Calculated properties

Compound, Space group, Functional, Electric field gradient (EFG) Vzz at yttrium nuclei [×10²¹ V/m²], EFG asymmetry parameter η at the Y site
orthorhombic Bi4Ti3Y, #69, r2SCAN meta-GGA, 3.29, 0.35